First-principles data

With DFT (r2SCAN), we obtain for the 121Sb Mössbauer spectrum of berthierite (FeS₄Sb₂) a mean isomer shift against InSb of -5.29 mm/s.
With r²SCAN+rVV10, we obtain for the 121Sb Mössbauer spectrum of IrS₆Sb₃ in P2₁/m a mean isomer shift against InSb of -5.73 mm/s.
Calculations on the 121Sb Mössbauer spectrum of GaLa₂Ni₄Sb₃ in P4̄m2 with DFT (r2SCAN) yield a mean isomer shift against InSb of 2.09 mm/s.
Calculations on the 121Sb Mössbauer spectrum of Ba₂MgPd₄Sb₃ in P4̄m2 with DFT (r2SCAN) yield a mean isomer shift against InSb of 1.20 mm/s.
Calculations on the 121Sb Mössbauer spectrum of Ca₂Sb₃Zn₂ in C2/m with r²SCAN+rVV10 yield a mean isomer shift against InSb of 0.93 mm/s.
With DFT (r2SCAN), we obtain for the 121Sb Mössbauer spectrum of CoLaSb₂ in P4/nmm a mean isomer shift against InSb of 0.16 mm/s.
Calculations on the 121Sb Mössbauer spectrum of Ba₂CuIr₃Sb₄ in P4̄m2 with DFT (r2SCAN) yield a mean isomer shift against InSb of 1.42 mm/s.
Calculations on the 121Sb Mössbauer spectrum of AgAu₅Sb₆ in C2/m with DFT (r2SCAN) yield a mean isomer shift against InSb of -1.99 mm/s.
Calculations on the 121Sb Mössbauer spectrum of Ru₂Sb₃Te in Pm with DFT (r2SCAN) yield a mean isomer shift against InSb of -0.15 mm/s.
Calculations on the 121Sb Mössbauer spectrum of Ca₂Cu₃NiSb₄ in P4̄m2 with DFT (r2SCAN) yield a mean isomer shift against InSb of 0.31 mm/s.
Calculations on the 121Sb Mössbauer spectrum of FeRh₃Sb₈ in P2/m with DFT (r2SCAN) yield a mean isomer shift against InSb of -0.41 mm/s.
With DFT (r2SCAN), we obtain for the 121Sb Mössbauer spectrum of ordered Ta₁.₅Nb₁.₅Sb in Pmm2 a mean isomer shift against InSb of 3.56 mm/s.